Simulation summary

When NaSnSbTe$_3$ (space group Imm2, orthorhombic) is calculated with r²SCAN+rVV10, the crystallographic density D$_x$ is 5.79 g cm⁻³, the energy relative to competing phases is 1 meV per atom, the cohesive energy (E$_{coh}$) is 2.93 eV/atom and the DOS at the Fermi level is 0.06 per eV per atom.
We ran r2SCAN on Ni$_3$Pt (space group Pmmm, orthorhombic) and found that its net magnetization is 0.70 Bohr magnetons per atom. Experiment gives Ni0.75Pt0.25 (alloy) a saturation moment per atom of 0.44 μB.
When Ag$_3$SbS$_4$ (space group Pmn2$_1$, orthorhombic) is calculated with r2SCAN, the cell volume per atom is 24.2 Å³ per atom.
When V$_6$FeGa (space group Pm-3, cubic) is calculated with r2SCAN, the net magnetization is 0.09 Bohr magnetons per atom.